Within r2SCAN, SiO2 [I41/amd, #141] (ε_[100] = -1%, uniaxial) is found to have an energy relative to the unstrained cell of 0.773 meV/atom and a uniaxial stress, positive in tension of -1.236 GPa.